{"compound": "Ga2 La1 Pd2 Sc1", "system": "slab model of the (101̄0) surface, slab thickness of about 12 Å", "method": "HISS", "electronic density of states near the Fermi level (within about 0.2 eV) [states/eV per atom]": 0.517}